Computed values

r2SCAN predicts that NiRu4Y5(101) (P4/mmm) (9.9 Å slab) has an average nearest-neighbour interatomic distance of 2.754 Å, a slab thickness d between the centres of the outermost atoms of 9.026 Å and a minimum distance between any two atoms of 2.509 Å. PBEsol gives a film, in (110) orientation, of Ni3Sc2Y (ca. 9 Å thick, outermost scandium exchanged for hafnium) an average nearest-neighbour interatomic distance of 2.545 Å, a z_max − z_min of the atomic positions of 7.346 Å and a minimum distance d_min from a substitution site to any atom in the rest of the slab of 2.463 Å. HSE06 predicts that As3GaIn3P(010) (Cm) (8.4 Å slab) has an average nearest-neighbour interatomic distance of 2.499 Å, a slab thickness d between the centres of the outermost atoms of 7.142 Å and a minimum distance between any two atoms of 2.340 Å. PBEsol predicts that a film, in (010) orientation, of Al3CuRu2 (~12 Å slab cut parallel to {110} of the cubic parent structure, with Co occupying the outermost Ru sites) has an average nearest-neighbour interatomic distance of 2.493 Å, a z_max − z_min of the atomic positions of 10.51 Å and a minimum distance d_min from a substitution site to any atom in the rest of the slab of 2.368 Å.